First-principles data

compound	symmetry	system	functional	remark	result
substitutional nitrogen impurity (N_O) in an amorphous oxide of Ga and Zn in the atomic ratio 1:1	-	at an O site originally bonded to Ga at 1.85 Å, Ga at 1.89 Å, Zn at 1.97 Å	r²SCAN	a learned potential made the glass; not checked against measurements, and a related check on crystals missed; one site in one model; includes a lasting rearrangement of the glass	transition level above valence band (+1/-1) 0.18 eV
wurtzite CdSe	-	Pt_{i}	r²SCAN+rVV10 with HSE06 band edges	a lower state may be missing; spin-orbit coupling matters here, and is left out; less sure for a partly filled d or f shell	transition level above valence band (+1/0) 0.54 eV; transition level below conduction band (+1/0) 1.04 eV
cubic C	Fd-3m	C_{i}–B_{C} pair, in its lowest form at each charge	DD-r²SCAN	the spin is unsure	transition level above valence band (0/-1) 2.35 eV; pressure coefficient of the transition level's height above the valence band (0/-1) 7 meV/GPa; pressure coefficient of the transition level's depth below the conduction band (0/-1) -1 meV/GPa
GaAlSb2	P-4m2	Sn on Al's site, an ordered alloy	HSE06 + a hydrogenic model with r²SCAN's band mass	spin-orbit coupling matters here, and is left out; not converged with the cell's size; this method missed its lab check	transition level above valence band (+1/0) 1.08 eV; transition level below conduction band (+1/0) 0.01 eV
4H-SiC	P63mc	Si_{C}–Mg_{Si} pair, on the quasi-cubic site of C and the quasi-cubic site of Si, net spin 0 μB at charge 0 and 1 μB at charge -1	r²SCAN	this method missed its lab check	transition level above valence band (0/-1) 1.13 eV; transition level below conduction band (0/-1) 1.48 eV
diamond cubic Si	-	H_{i}–Ag_{Si} pair, in its lowest form at each charge	HSE	the spin is unsure	transition level above valence band (0/-1) 0.76 eV; pressure coefficient of the transition level's height above the valence band (0/-1) -30 meV/GPa; pressure coefficient of the transition level's depth below the conduction band (0/-1) 12 meV/GPa
monoclinic WO3	P21/c	Mn_{i}	r²SCAN with HSE06 band edges	a lower state may be missing; less sure for a partly filled d or f shell; a charge may not be stable; the host's gap is unsure	transition level above valence band (+4/+3) 1.77 eV; transition level below conduction band (+4/+3) 1.34 eV; transition level above valence band (+3/+2) 1.82 eV; transition level below conduction band (+3/+2) 1.28 eV
wurtzite GaN	-	P_{N}–Al_{Ga} pair, net spin 1 μB at charge +1 and 0 μB at charge 0	HISS	the pair isn't bound at some charges; this method missed its lab check	transition level above valence band (+1/0) 0.40 eV; transition level below conduction band (+1/0) 3.66 eV
cubic La2O3	-	W_{La}, on the 24d site with 6 O neighbours at a mean 2.45 Å	r²SCAN with HSE06 band edges	spin-orbit coupling matters here, and is left out; less sure for a partly filled d or f shell; r2SCAN misplaces the host's 4f levels; the host's gap may be too narrow	transition level above valence band (+3/+2) 3.19 eV; transition level below conduction band (+3/+2) 1.73 eV; transition level above valence band (+2/+1) 3.52 eV; transition level below conduction band (+2/+1) 1.40 eV; transition level above valence band (+1/0) 3.85 eV; transition level below conduction band (+1/0) 1.07 eV
cubic GaAl3P4	P-43m	Na_{i}, an ordered alloy	HSE06 + a hydrogenic model with r²SCAN's band mass	a lower state may be missing; this method missed its lab check	transition level above valence band (+1/0) 2.16 eV; transition level below conduction band (+1/0) 0.15 eV
cubic Y2O3	Ia-3	Al on Y's site, on the Y site with 6 O neighbours at a mean 2.28 Å, net spin 1 μB at charge +1 and 0 μB at charge 0	HSE	-	transition level above valence band (+1/0) 0.87 eV; transition level below conduction band (+1/0) 4.79 eV
monoclinic YAl3N4	Cm	Re_{Y}, an ordered alloy	DD-RSH-CAM	spin-orbit coupling matters here, and is left out; less sure for a partly filled d or f shell; the carriers may be the host's own; a charge may not be stable	transition level above valence band (+4/+3) 0.59 eV; transition level below conduction band (+4/+3) 3.67 eV
cubic AlSb	-	Li_{Al}	HSE	spin-orbit coupling matters here, and is left out; may be too deep; a less sure level	transition level above valence band (-1/-2) 0.59 eV; transition level below conduction band (-1/-2) 1.17 eV
ferroelectric LiTaO3	-	Er_{Ta}	DD-RSH-CAM	4f levels left out	transition level above valence band (-1/-2) 2.14 eV; transition level below conduction band (-1/-2) 4.41 eV
rutile GeO2	P42/mnm	B_{O}	r²SCAN with HSE06 band edges	the host's gap may be too narrow	transition level above valence band (+3/+1) 3.00 eV; transition level below conduction band (+3/+1) 0.75 eV
beta-Si3N4	P63/m	C_{Si}–B_{Si} pair, net spin 2 μB at charge +1 and 1 μB at charge 0, in a metastable form at charge 0	DD-r²SCAN	-	transition level above valence band (+1/0) 1.41 eV; transition level below conduction band (+1/0) 5.54 eV
rhombohedral BaTiO3	R3m	interstitial Pt	HSE	a lower state may be missing; spin-orbit coupling matters here, and is left out; less sure for a partly filled d or f shell; the host's gap is unsure; this method missed its lab check	transition level above valence band (+4/+3) 0.55 eV; transition level below conduction band (+4/+3) 3.61 eV; transition level above valence band (+3/+2) 0.97 eV; transition level below conduction band (+3/+2) 3.19 eV; transition level above valence band (+2/+1) 3.59 eV; transition level below conduction band (+2/+1) 0.57 eV
cubic InAl3As4	P-43m	Mg_{Al}, an ordered alloy	DD-RSH-CAM	may be too deep; this method missed its lab check	transition level above valence band (0/-1) 0.32 eV; transition level below conduction band (0/-1) 1.94 eV
2H-MoTe2	P63/mmc	Li on Mo's site	r²SCAN+rVV10 with HSE06 band edges	not converged with the cell's size; a charge may not be stable	transition level above valence band (+1/0) 0.04 eV; transition level below conduction band (+1/0) 1.15 eV
HfZrO4	Pc	Ta on Hf's site next to a vacancy of Hf, an ordered alloy, in its lowest form at each charge	DD-r²SCAN	not checked against measurements	transition level above valence band (-1/-3) 2.08 eV; pressure coefficient of the transition level's height above the valence band (-1/-3) 15 meV/GPa; pressure coefficient of the transition level's depth below the conduction band (-1/-3) -1 meV/GPa
Co adatom on a freestanding 1T-phase HfS2 monolayer	-	-	r²SCAN+rVV10+SOC	depends on the cell's size; such values missed their lab check	transition level above valence band (0/-1) 1.61 eV; transition level below conduction band (0/-1) -0.05 eV; transition level relative to the vacuum level (0/-1) -5.03 eV
Si on S's site in free-standing monolayer 1T-PtS2	-	-	HSE	the same atoms are lower as another defect; such values missed their lab check	transition level above valence band (0/-1) 1.98 eV; transition level below conduction band (0/-1) 0.71 eV; transition level relative to the vacuum level (0/-1) -5.04 eV
wurtzite AlN	-	P_{Al}, net spin 0 μB at charge +2 and 1 μB at charge +1	HSE	one charge is never the lowest (negative U)	transition level above valence band (+2/+1) 4.74 eV; transition level below conduction band (+2/+1) 0.85 eV
fluorite CaF2	-	Bi_{Ca}	r²SCAN with HSE06 band edges	spin-orbit coupling matters here, and is left out; the host's gap may be too narrow	transition level above valence band (+1/-1) 7.11 eV; transition level below conduction band (+1/-1) 2.34 eV; transition level above valence band (-1/-2) 7.64 eV; transition level below conduction band (-1/-2) 1.81 eV